Calculated properties

With DFT (r2SCAN), we obtain for hexagonal MgAl₂B₆ in P6/mmm, hexagonal a mean density of states in a window of roughly ±0.2 eV centred on E_F of 0.084 states/eV per atom. Calculations on cubic Cu₂Ge in Fm-3m, cubic with DFT (r2SCAN) yield a mean density of states in a window of roughly ±0.2 eV centred on E_F of 0.368 states/eV per atom and a ⟨v_F⟩ of 10.75 10⁵ m/s. With DFT (r2SCAN), we obtain for tetragonal BaZnSnSi₂ in I-4m2, tetragonal a mean density of states in a window of roughly ±0.2 eV centred on E_F of 0.358 states/eV per atom, a direction-averaged Drude plasma frequency of 4.586 eV, an unscreened plasma energy in the basal plane of 5.518 eV, a c-axis Drude plasma frequency of 1.486 eV, a bulk resistivity × MFP, directional mean of 18.04 10⁻¹⁶ Ω m² and a basal-plane ρλ of 12.71 10⁻¹⁶ Ω m². With WC, we obtain for Mg4Co in I4/m a mean density of states in a window of roughly ±0.2 eV centred on E_F of 0.417 states/eV per atom. Calculations on 2H-VSe2 in P63/mmc with DFT-PBEsol yield a mean density of states in a window of roughly ±0.2 eV centred on E_F of 0.432 states/eV per atom, a spin polarisation near the Fermi level of -31.35 % and a largest single-site spin moment (m_max) of 0.794 μ_B. Calculations on delta′-dititanium nitride with DFT (LDA) yield a mean density of states in a window of roughly ±0.2 eV centred on E_F of 0.433 states/eV per atom. Calculations on tetragonal Hf₂Ge in I4/mcm, tetragonal with hybrid DFT (HSE06) yield a mean density of states in a window of roughly ±0.2 eV centred on E_F of 0.354 states/eV per atom. With AM05+U+SOC, we obtain for hexagonal Ce₂AuZnSi₂ in P-6m2, hexagonal a mean density of states in a window of roughly ±0.2 eV centred on E_F of 2.944 states/eV per atom, a largest single-site spin moment (m_max) of 0.370 μ_B and a maximum absolute m_orb over all atomic sites of 0.315 μ_B.